| compound | symmetry | system | functional | lowest zone-centre optic mode frequency (negative when imaginary) [cm-1] | mean high-frequency relative permittivity | zero-frequency electronic refractive index (directional average) |
|---|---|---|---|---|---|---|
| GaAl3P4 | Pmm2 | -0.75% biaxial strain in the (100) plane | PBEsol | 99.55 | 8.867 | 2.978 |